When SiGe (space group P-3m1) is calculated with DFT (PBE), the VRH shear modulus G is 53.91 GPa, the Hill-averaged Young's modulus is 130.1 GPa, the c11 is 154.5 GPa, the c12 is 40.34 GPa, the c13 is 25.03 GPa and the c33 is 175.1 GPa.

When TiV2NbO8 (space group #6) is calculated with PET-OMat-S (machine-learned potential), the VRH shear modulus G is 22.96 GPa, the Hill-averaged Young's modulus is 64.08 GPa, the Voigt-Reuss-Hill Poisson ratio ν_VRH is 0.395, the aggregate compressional wave velocity VP is 6.811 km/s, the vt (polycrystal) is 2.833 km/s and the elastic-constant Debye temperature TD is 364.6 K.

We ran DFT (PBE) on α-SrSi2 and found that its VRH shear modulus G is 31.43 GPa, its Hill-averaged Young's modulus is 80.30 GPa, its c11 is 83.34 GPa, its c12 is 48.50 GPa, its c44 is 46.64 GPa and its Voigt-Reuss-Hill Poisson ratio ν_VRH is 0.277.

We ran MACE-MPA-0 (machine-learned potential) on CoFe (space group #221) and found that its VRH shear modulus G is 111.7 GPa, its Hill-averaged Young's modulus is 285.1 GPa, its ΔE relative to P-6m2 is -133.0 meV per atom, its Voigt-Reuss-Hill Poisson ratio ν_VRH is 0.276, its aggregate compressional wave velocity VP is 6.648 km/s and its vt (polycrystal) is 3.697 km/s.